Calculated properties

Task: estimate the PBEsol result for In6Sn7 (space group R-3m).
Answer: unit-cell parameter a 6.424 Å, unit-cell parameter c 30.21 Å, calculated density 7.012 g/cm³, average distance from each atom to its closest neighbor 3.104 Å and minimum atomic pair distance r_min 3.051 Å

Q: What does PBEsol give for a neutral missing Ti atom (12-fold site) in Ti4Co7Ge3Si3 (space group R3m) (34-atom cell, chemical potentials of the pure elements)?
A: The E_form is 3.15 eV.